DFT results

H/Si(001)-(2×1), band of the Si-H stretch of SiH bonded to three Si (one mode per cell) at the reacting site after the step BH3(g) + H* → BH2* + H2(g) (at a surface Ge atom next to Si), cell area 2.4 nm²
functional: r2SCAN+rVV10
remark: not checked against measurements; this method's intensities are noisy on Si and Ge, and weak ones by twofold or more; the product may have lower forms
infrared band strength per cell for out-of-plane polarisation: 11 km/mol

α-cristobalite SiO2(101) with 4.9 single silanols per nm², band of the bend of OH bonded to Si (the 2nd highest in wavenumber of 3 such; one mode per cell) at the reacting site after the step O-SiH2I* + H2O → O-SiH2(OH)* + HI (earlier: SiH2I2 binds at O-H and loses I as HI), 1.6 nm² cell
functional: DFT (PBEsol)
remark: not checked against measurements; the product may have lower forms
infrared band strength per cell for out-of-plane polarisation: 12 km/mol

hydroxylated (-111) surface of monoclinic HfO2 with 2.3 terminal OH/nm² and 2.3 bridging OH/nm², band of the symmetric Si-C stretch of CH3 bonded to Si (one mode per cell) at the reacting site after the step O-H* + SiMe3(NMe2) → O-SiMe3* + HNMe2, cell area 1.3 nm²
functional: r2SCAN+rVV10
remark: not checked against measurements; the product may have lower forms
infrared band strength per cell for out-of-plane polarisation: 0.0 km/mol

dimerized 2×1 (100) surface of Si0.5Ge0.5 with one hydrogen atom chemisorbed on each dimer atom, band of the symmetric N-C stretch of CH3 bonded to N (mixed with the rock of CH3 bonded to N; 3 modes per cell) at the reacting site after the step Si-H* + Hf(NMe2)4 → Si-Hf(NMe2)3* + HNMe2, cell area 1.2 nm²
functional: DFT (PBEsol)
remark: not checked against measurements; one random arrangement of the alloy; the product may have lower forms
infrared band strength per cell for out-of-plane polarisation: 11 km/mol

AlN(10-10) with all Al on-top sites singly occupied by NH2 and all N on-top sites by H, band of the bend of NH bonded to three Al (the higher in wavenumber of 2 such; 2 modes per cell) at the reacting site before the step N-H* + HfCl4 → N-HfCl3* + HCl, cell area 0.9 nm²
functional: DFT (PBEsol)
remark: not checked against measurements
infrared band strength per cell for out-of-plane polarisation: 0.1 km/mol

GaAs(110) with all Ga on-top sites singly occupied by OH and all As on-top sites by H, band of the O-H stretch of OH bonded to Ga (6 modes per cell), cell area 1.4 nm²
functional: DFT (PBEsol)
remark: not checked against measurements
infrared band strength per cell for out-of-plane polarisation: 64 km/mol

α-Al2O3(0001) (hydroxylated, bridging OH: 15.3 nm⁻²), band of the rock of CH3 bonded to C (the higher in wavenumber of 2 such; 3 modes per cell) at the reacting site after the step O-H* + Hf(MeCp)2Me(OMe) → O-Hf(MeCp)2(OMe)* + CH4, cell area 1.4 nm²
functional: DFT (PBEsol)
remark: not checked against measurements; the product may have lower forms; rough, from few k-points
IR intensity per cell summed over both in-plane directions: 17 km/mol

(0001) face of beta-Si3N4 carrying 6.0 NH2 sites and 6.0 NH sites per nm², band of the N-H stretch of weakly hydrogen-bonded NH bonded to two Si (2 modes per cell) at the reacting site before the step Mo(CO)6 → Mo(CO)5* + CO, cell area 1.5 nm²
functional: r2SCAN+rVV10
remark: not checked against measurements
infrared band strength per cell for out-of-plane polarisation: 22 km/mol